Calculated properties

With DFT-HSE06, we obtain for near-interface V_Ge in a SiO₂/Si₀.₇₅Ge₀.₂₅(110) stack (Si₀.₇₅Ge₀.₂₅ strained to the Si lattice) (z = 8.7 Å into Si₀.₇₅Ge₀.₂₅, with z = 0 at interface 1, site surrounded by 2 Ge and 2 Si nearest neighbours) (remark: one site in one model; this method missed its lab check) an a_iso (29Si, atom with the most spin, q = -1) of -401.9 MHz.
Calculations on a Si vacancy near the interface of SiO2 on Si(001) (model 3) (7.6 Å into the Si from interface 1, at a site bonded to 4 Si) with DFT-HSE06 (remark: one site in one model; this method missed its lab check) yield an a_iso (29Si, atom with the most spin, q = +1) of -264.9 MHz.
With DFT-HSE06, we obtain for O vacancy decorated with 2 F atoms near the amorphous La₂O₃/amorphous SiO₂ interface (z = 0.5 Å into amorphous La₂O₃, with z = 0 at interface 1) (remark: one site in one model; this method missed its lab check) an a_iso (29Si, atom with the most spin, q = -1) of -959.9 MHz.
Calculations on Si₃N₄/Si(111) interface with a nearby nitrogen vacancy (at a depth of 0.8 Å in amorphous Si₃N₄ from interface 1, 3-fold coordinated by Si) with DFT-HSE06 (remark: one site in one model; this method missed its lab check) yield an a_iso (29Si, atom with the most spin, q = 0) of -204.1 MHz.
With DFT-HSE06, we obtain for the Hf_Si point defect near the HfO₂/Si(001) interface (1.3 Å into the Si from interface 2, the lower (001) face of Si against HfO2, at a site bonded to 4 Si) (remark: one site in one model; this method missed its lab check) an a_iso (29Si, atom with the most spin, q = -1) of 11.0 MHz.
With DFT-HSE06, we obtain for an O vacancy decorated with 2 H atoms in the interfacial region of orthorhombic Hf₀.₅Zr₀.₅O₂(100) on amorphous SiO₂ (z = 5.7 Å into amorphous SiO₂, with z = 0 at interface 1) (remark: one site in one model; the passivant doesn't stay bonded at the defect; this method missed its lab check) an a_iso (29Si, atom with the most spin, q = +3) of -1213.4 MHz.
Calculations on a near-interface Si dangling bond (three N neighbours) with an extra S, SiO₂ on Si₃N₄ (z = 6.8 Å into amorphous Si₃N₄, with z = 0 at interface 1) with DFT-HSE06 (remark: one site in one model; the passivant also bonds to other atoms; its rebonding leaves an atom further out short of a bond; this method missed its lab check) yield an a_iso (29Si, atom with the most spin, q = 0) of -872.6 MHz.
Calculations on an O vacancy decorated with 2 H atoms in the interfacial region of orthorhombic HfO₂(100) on amorphous SiO₂ (at a depth of 0.3 Å in orthorhombic HfO₂, measured from interface 1) with DFT-HSE06 (remark: one site in one model; this method missed its lab check) yield an a_iso (29Si, atom with the most spin, q = +1) of -432.6 MHz.
Calculations on a Si vacancy near the interface of Al2O3 on Si(001) (8.6 Å into the Si from interface 2, the lower (001) face of Si against Al2O3, at a site bonded to 4 Si) with DFT-HSE06 (remark: one site in one model; this method missed its lab check) yield an a_iso (29Si, atom with the most spin, q = +1) of -274.4 MHz.